Calculated properties

[rev-vdW-DF2] atomic Pt adsorbate on the Si termination of PtSi(011) (b < a < c): shortest Pt–Si bond length between adsorbate and surface = 2.25 Å, shortest Pt_ads–Pt_surf distance = 2.77 Å